Computed values

When a Si atom (in C4H11O2Si; bonded to 2 O and C, and to O of the surface) of the adsorbed product of the step O-Si(nPr)(OMe)2* + H2O → O-Si(nPr)(OH)(OMe)* + MeOH (earlier: Si(nPr)(OMe)3 binds at O-H and loses OMe as MeOH) on amorphous SiO2 with 4.1 OH groups/nm² (surface coverage 0.69 nm⁻²) is calculated with r2SCAN on r2SCAN+rVV10 geometries (remark: one small patch, and a learned potential made the glass; the surface is metastable, as it has a lower form; the product may have lower forms), the ground-state q_Bader(Si) is 3.10 e, the Bader atomic charge q(Si) in the core-hole final state, hole charge counted is 2.91 e and the adsorbate Bader electron gain in the core-hole state (overstates charge transfer) is 0.21.
We ran r2SCAN on r2SCAN+rVV10 geometries on a surface Si atom (bonded to 3 N, and to N of the adsorbate; 0.2 Å below the adsorbate-free surface's top heavy atom; one of 2 alike) beside the adsorbed product of the step Hf(NEtMe)4 → Hf(NEtMe)3* + NEtMe* on bare β-Si3N4(0001) (coverage 0.67 per nm²) (remark: the surface is metastable, as it has a lower form; the product may have lower forms) and found that its ground-state q_Bader(Si) is 3.00 e, its Bader atomic charge q(Si) in the core-hole final state, hole charge counted is 2.82 e and its full span of initial-state Si 2p3/2 XPS shifts within the set of like atoms (highest − lowest) is 0.32 eV.
When a surface Si atom (bonded to 3 Si, and to Cl of the adsorbate; 0.3 Å below the adsorbate-free surface's top heavy atom) beside reacted SiCl4 (split into Cl3Si (on Si) and Cl (on Si)) on bare Si(100), with buckled dimers (p(2×2)) (coverage 0.85 per nm²) is calculated with r2SCAN on r2SCAN+rVV10 geometries (remark: other products may be lower), the ground-state q_Bader(Si) is 0.69 e and the Bader atomic charge q(Si) in the core-hole final state, hole charge counted is -0.50 e.
We ran r2SCAN on r2SCAN+rVV10 geometries on a surface Si atom (bonded to 3 Co and 2 Si, and to Cl of the adsorbate; level with the adsorbate-free surface's top heavy atom) beside reacted SiMeCl3 (split into CH3Cl2Si (on Co and Si) and Cl (on Co and Si)) on CoSi2(111) (bare, Si-Co-Si termination) (surface coverage 0.91 nm⁻²) (remark: other products may be lower) and found that its ground-state q_Bader(Si) is 0.79 e and its Bader atomic charge q(Si) in the core-hole final state, hole charge counted is -0.14 e.
We ran r2SCAN on r2SCAN+rVV10 geometries on a surface Si atom (bonded to 4 Ni and Si, and to C of the adsorbate; level with the adsorbate-free surface's top heavy atom) beside intact adsorbed COS on clean NiSi(010) surface (indexed in Pnma with b as the shortest axis) (surface coverage 0.89 nm⁻²) (remark: the thin slab distorts; the surface is metastable, as it has a lower form) and found that its ground-state q_Bader(Si) is 0.91 e and its Bader atomic charge q(Si) in the core-hole final state, hole charge counted is 0.07 e.